DFT results

Within r2SCAN+rVV10, Nb grown pseudomorphically on the clean (100) surface of cubic TaN (2 monolayers) (remark: includes a change of the substrate itself; a soft, vacancy-free slab, unlike the real crystal) is found to have a Bader atomic charge averaged over the first layer of 0.33 e.